DFT results

Calculations on a Si-for-Al substitution (SiAl) in Ca<sub>2</sub>MnAlO<sub>5</sub> (Cm) (site fraction 1/4) with vdW-DF-cx yield a density of states within about 0.4 eV of the Fermi level of 0.069 states/eV per atom, a spin polarisation near the Fermi level of 10.35 %, a net spin moment of the cell of 16.86 μB and a largest spin moment on one atom of 3.673 μB.

Calculations on Ni substituting for Cu (8-fold site) in Ag5Cu4 (I4/mmm) (6.25% Ni) with HSE06 yield a density of states within about 0.4 eV of the Fermi level of 0.259 states/eV per atom.

Calculations on Sb substituting for P in YRu4P12 (Im-3) (1 in 24) with HISS (remark: doubtful: the average over energy may be far from the value at the Fermi level itself, and can even change the other way) yield a density of states within about 0.4 eV of the Fermi level of 0.095 states/eV per atom.

Calculations on a P-for-N substitution (PN) in Ca<sub>3</sub>MgN (Pm-3m) (site fraction 1/7) with HISS yield a density of states within about 0.4 eV of the Fermi level of 0.472 states/eV per atom.

With rSCAN, we obtain for a Zn-for-Cu substitution (ZnCu) (next to 8 Cu) in Pd<sub>3</sub>Cu<sub>4</sub> (R-3) (site fraction 1/16) (remark: doubtful) a density of states within about 0.4 eV of the Fermi level of 0.387 states/eV per atom.

Calculations on In substituting for Zn in MgZnSn (Cmc21) (1 in 8) with r2SCAN+rVV10 yield a density of states within about 0.4 eV of the Fermi level of 0.264 states/eV per atom.

Calculations on ordered Mg<sub>0.2</sub>Cd<sub>0.4</sub>Hg<sub>0.4</sub>O (C2/m) with optPBE-vdW yield a density of states within about 0.4 eV of the Fermi level of 0.126 states/eV per atom.

Calculations on Nb3Te (Pm-3n) with r2SCAN yield a density of states within about 0.4 eV of the Fermi level of 0.500 states/eV per atom.

With PBEsol, we obtain for SrPd2Ga5 (Immm) a density of states within about 0.4 eV of the Fermi level of 0.318 states/eV per atom.

Calculations on a Co-for-Pt substitution (CoPt) in SrPt<sub>2</sub>GaAl (I-4m2) (site fraction 1/10) with LDA yield a density of states within about 0.4 eV of the Fermi level of 0.513 states/eV per atom.

With HSE06, we obtain for P substituting for C (site 3 of 3) in TaNb5C6 (P-3m1) (1 in 24) a density of states within about 0.4 eV of the Fermi level of 0.270 states/eV per atom.

Calculations on a Ga-for-Ge substitution (GaGe) in MgLu<sub>2</sub>Ge<sub>2</sub> (P4/mbm) (site fraction 1/12) with r2SCAN+SOC yield a density of states within about 0.4 eV of the Fermi level of 0.292 states/eV per atom.

With PBEsol, we obtain for a Ga-for-Ni substitution (GaNi) in PdNiGe (P4/nmm) (25% Ga-doped) a density of states within about 0.4 eV of the Fermi level of 0.539 states/eV per atom.

With HSE06, we obtain for a neutral Mg-on-Si antisite in Mg2Rh2Si (P4/mbm) (40-atom cell) a density of states within about 0.4 eV of the Fermi level of 0.285 states/eV per atom.

With r2SCAN+SOC, we obtain for a neutral Mg vacancy (VMg) (14-fold site) in Mg<sub>2</sub>Pd (I4<sub>1</sub>/amd) (48-atom host supercell) a density of states within about 0.4 eV of the Fermi level of 0.364 states/eV per atom.

With mBEEF, we obtain for EuC<sub>2</sub> (I4/mmm) a density of states within about 0.4 eV of the Fermi level of 1.767 states/eV per atom, a spin polarisation near the Fermi level of 94.48 % and a largest spin moment on one atom of 6.558 μB.

With r2SCAN+SOC, we obtain for a Hg-for-Na substitution (HgNa) in NaInGe (F-43m) (site fraction 1/8) a density of states within about 0.4 eV of the Fermi level of 0.148 states/eV per atom.

Calculations on Ti<sub>4</sub>Cu<sub>3</sub>O<sub>12</sub> (Im-3) with SOGGA11 yield a density of states within about 0.4 eV of the Fermi level of 0.333 states/eV per atom.

Calculations on YRhAl<sub>5</sub> (P4/mmm) with LDA (VWN) (remark: doubtful) yield a density of states within about 0.4 eV of the Fermi level of 0.251 states/eV per atom.

Calculations on a Sc-for-Ti substitution (ScTi) (3-fold site) in Hf<sub>2</sub>Ti<sub>3</sub>Al<sub>2</sub>C<sub>3</sub> (R-3m) (site fraction 1/12) with r2SCAN+SOC yield a density of states within about 0.4 eV of the Fermi level of 0.318 states/eV per atom.

Calculations on a Pb-for-Al substitution (PbAl) (14-fold site) in LuMn<sub>4</sub>Al<sub>8</sub> (C2/m) (site fraction 1/16) with r2SCAN+rVV10 yield a density of states within about 0.4 eV of the Fermi level of 0.564 states/eV per atom.

With PBEsol, we obtain for a Ni-for-Ir substitution (NiIr) (next to 3 Al and 6 Th) in ThIrAl (P31m) (site fraction 1/9) a density of states within about 0.4 eV of the Fermi level of 0.627 states/eV per atom.

With MGGAC, we obtain for Ca2Zn7Ga (P-4m2) a density of states within about 0.4 eV of the Fermi level of 0.407 states/eV per atom.

Calculations on a neutral Cr vacancy (Vac<sub>Cr</sub>) (next to 8 Cr) in VCr<sub>3</sub> (P4/mmm) (32-atom host supercell) with r2SCAN+rVV10 yield a density of states within about 0.4 eV of the Fermi level of 0.734 states/eV per atom.